Calculations on Ge (germanium) (space group P4₂/mnm, #136) with DFT (r2SCAN) yield a mean atoms-in-molecules (AIM) charge on Ge of 0.00 e.